Computed values

## InAlPSb [R3m, No. 160], Sn replacing P, substituted fraction x = 1/7
PBEsol results
unit cell dimension a: 4.213 Å
unit-cell parameter c: 21.41 Å
average distance from the dopant site to its 4 nearest neighbors: 2.691 Å
change in average atomic volume: 1.572 %

## Cs6Y2ScAs3Se3 [P-62m, No. 189]
PW91 results
theoretical band gap: 0.0 eV